First-principles data

formula  space group  system  functional  surface energy [J/m2]
monoclinic In7Au2Sr3 (100) surface  C2/m, monoclinic  5.0 Å film  DFT (PBEsol)  0.66
monoclinic Au2Pd8Te (100) surface  C2/m, monoclinic  6.9 Å film  PET-MAD-S 1.6 (machine-learned potential)  1.55
BaSr2Sc2O6  I4/mmm  (101) surface, 4.0 Å film  DFT (PBEsol)  0.72
hexagonal Fe3Si (0001) surface  P63/mmc, hexagonal  4.1 Å film  rVV10  2.03